DFT (r2SCAN) gives AuHfIr (I4mm) an interband ε2 (0.5 eV) of 48, an interband ε2 (0.75 eV) of 54, an interband ε2 (1 eV) of 32, an interband ε2 (1.25 eV) of 15, an interband ε2 (1.5 eV) of 11 and an interband ε2 (2 eV) of 11. DFT (r2SCAN) gives F4PtRb2 (P4/mmm) an electron effective mass of 3.20 electron masses. r²SCAN+rVV10 predicts that ordered SrMg0.5Zn0.5Bi2 (I-4m2) has a nearest neighbours (Mg–Bi) of 2.91 Å, a nearest neighbours (Zn–Bi) of 2.91 Å, a nearest neighbours (Bi–Bi) of 3.21 Å and a nearest neighbours (Sr–Bi) of 3.48 Å. r²SCAN+rVV10 predicts that Br2CuS2Se4 (P-1) has an electron density of states mass of 6.8 m_e, an effective density of conduction states at 300 K of 4.4e+20 per cm³, a distance to the next conduction band of its spin of 1.13 eV, a hole mass of 3.4 m_e, a hole density of states mass of 6.7 m_e and an effective density of valence states at 300 K of 4.4e+20 per cm³. DFT (r2SCAN) predicts that InNaO8Pd6 (Pm-3) has a mean Bader charge (Na) of 0.89 e, a mean Bader charge (Pd) of 0.85 e, a mean Bader charge (In) of 1.91 e and a mean Bader charge (O) of -0.99 e. r²SCAN+U predicts that B2Ba2MnO6 (C2/m) has an elastic constant (C46) of 11.2 GPa. DFT (r2SCAN) predicts that Bi2OSe2 (Ibam) has an electron effective mass of 0.33 electron masses. DFT (r2SCAN) gives LaRh8Sr3 (R3m) a mean Bader charge (Sr) of 1.28 e, a mean Bader charge (La) of 1.44 e and a mean Bader charge (Rh) of -0.66 e. DFT (r2SCAN) predicts that Ir3LaSi2 (Imma) has a mean interband ε2 from 800 to 2500 nm of 25. r²SCAN+rVV10 shifted to the HSE06 gap predicts that AtHSr (P4/nmm) has a refractive index at long wavelengths of 2.13, an electronic permittivity of 4.56, a refractive index at 589 nm of 2.23, a birefringence at long wavelengths of 0.004, a birefringence at 589 nm of 0.020 and a Abbe number of 17. DFT (r2SCAN) predicts that ZrAu2Zn6 (C2/m) has a wavelength (dip in reflectance) of 530 nm and a reflectance (dip in reflectance) of 60 %. DFT (r2SCAN) gives RhSc6Se2 (P-62m) an electrons per atom (filled shells, Sc 3d) of 1.9, a band centre from the Fermi level (filled shells, Sc 3d) of -1.63 eV, an electrons per atom (filled shells, Rh 4d) of 8.4, a band centre from the Fermi level (filled shells, Rh 4d) of -3.16 eV, an electrons per atom (filled shells, Se 4p) of 4.7 and a band centre from the Fermi level (filled shells, Se 4p) of -5.08 eV.